With HISS, we obtain for BaPd3Ge (#74) a mean density of states in a window of roughly ±0.4 eV centred on E_F of 0.345 states/eV per atom.

With mBEEF, we obtain for gold incorporated on the hafnium sublattice (Au_Hf) (13-fold site) in Hf3Te2 (#139) (1 out of 15) a mean density of states in a window of roughly ±0.4 eV centred on E_F of 0.510 states/eV per atom.

With r²SCAN, we obtain for germanium incorporated on the aluminum sublattice (Ge_Al) in LaGa2Al2 (#139) (10% Ge doping) a mean density of states in a window of roughly ±0.4 eV centred on E_F of 0.411 states/eV per atom.

Calculations on Pd5AuIn6 (#10) with HSEsol yield a mean density of states in a window of roughly ±0.4 eV centred on E_F of 0.238 states/eV per atom.

Calculations on zirconium incorporated on the yttrium sublattice (Zr_Y) in ThSi2-type YSi2 (1 out of 10) with GGA-PBEsol yield a mean density of states in a window of roughly ±0.4 eV centred on E_F of 0.424 states/eV per atom.

Calculations on Cd7ZnO8 (P4/mmm) with SCAN (remark: doubtful: the average over energy may be far from the value at the Fermi level itself, and can even change the other way) yield a mean density of states in a window of roughly ±0.4 eV centred on E_F of 0.164 states/eV per atom.

With r²SCAN, we obtain for gold incorporated on the silver sublattice (Au_Ag) (site 5 of 5) in Co4Ag5Cu3 (#156) (5% Au doping) a mean density of states in a window of roughly ±0.4 eV centred on E_F of 0.557 states/eV per atom, a spin polarization ratio near the Fermi energy of -49.70 %, a cell spin magnetic moment of 31.3 μ_B and a largest local spin magnetic moment μ_spin of 2.108 μ_B.

Calculations on ordered Ta1.5Nb0.5TiC3 (#156) with GGA-PBEsol yield a mean density of states in a window of roughly ±0.4 eV centred on E_F of 0.323 states/eV per atom.

Calculations on platinum incorporated on the iridium sublattice (Pt_Ir) in Ru4Ir (#166) (1 out of 7) with r²SCAN+SOC yield a mean density of states in a window of roughly ±0.4 eV centred on E_F of 0.975 states/eV per atom.

With rMS-RPBEl, we obtain for TaPd3 (#11) a mean density of states in a window of roughly ±0.4 eV centred on E_F of 0.422 states/eV per atom.

With HSE06, we obtain for WNi3 (Pm-3n) a mean density of states in a window of roughly ±0.4 eV centred on E_F of 0.354 states/eV per atom, a modulus of rigidity (Hill average) of 76.03 GPa, a Hill Young's modulus E_H of 208.6 GPa, a second-order elastic constant C11 of 514.9 GPa, a second-order elastic constant C12 of 149.0 GPa and a second-order elastic constant C44 of 38.24 GPa.

With GGA-PBEsol, we obtain for the neutral tungsten vacancy (V_W) (site 2 of 2) in TiWN2 (#156) (supercell of 32 atoms) a mean density of states in a window of roughly ±0.4 eV centred on E_F of 0.600 states/eV per atom.